GGA-PBEsol gives LaNiZnSi [R3m] a bulk modulus of 94 GPa.